DFT results

| crystal | space group | system | theory | remark | result |
|---|---|---|---|---|---|
| SrCuGe | P-6m2, #187 | neutral He in an interstitial position, supercell of 24 atoms | WC | doubtful | density of states within about 0.4 eV of the Fermi level 0.555 states/eV per atom |
| InGa6N4Sb3 | Cm, #8 | - | PBEsol | - | density of states within about 0.4 eV of the Fermi level 0.235 states/eV per atom |
| Cu6Zn5Al | C2/m, #12 | - | BEEF-vdW | - | density of states within about 0.4 eV of the Fermi level 0.226 states/eV per atom |
| Mg4RhAg | P4/mmm, #123 | - | MS-PBEl | - | density of states within about 0.4 eV of the Fermi level 0.283 states/eV per atom |
| Nb2GaC MAX phase | - | - | r2SCAN | - | density of states within about 0.4 eV of the Fermi level 0.381 states/eV per atom |
| Ta3Ru | Pm-3n, #223 | Ta-site Zr, on 1 of 24 sublattice sites | r2SCAN | - | density of states within about 0.4 eV of the Fermi level 0.609 states/eV per atom |
| IrPt4Pd3 | C2/m | Ag substituting for Pd (next to 4 Pd and 8 Pt), 1 in 12 | HSE06 | - | density of states within about 0.4 eV of the Fermi level 0.988 states/eV per atom |
| γ-Ti3O5 | - | Ti-site Hf (site 2 of 2), on 1 of 12 sublattice sites | GFN1-xTB (tight binding) | - | density of states within about 0.4 eV of the Fermi level 1.308 states/eV per atom |
| Al2AsSb | C2/m, #12 | - | optPBE-vdW | - | density of states within about 0.4 eV of the Fermi level 0.375 states/eV per atom |
| Zr2CrIr2CuAl2 | P-4m2 | Mn substituting for Ir (site 2 of 2), 1 in 8 | PBEsol | - | density of states within about 0.4 eV of the Fermi level 0.499 states/eV per atom; spin polarisation near the Fermi level -30.63 %; net spin moment of the cell 7.971 μB; largest spin moment on one atom 2.085 μB |
| IrAl3 | P6_3/mmc, #194 | - | vdW-DF3-opt1 | - | density of states within about 0.4 eV of the Fermi level 0.227 states/eV per atom |
| SrMo2Si2C | P4/mmm | neutral H interstitial, 24-atom cell | r2SCAN+rVV10 | - | density of states within about 0.4 eV of the Fermi level 0.422 states/eV per atom |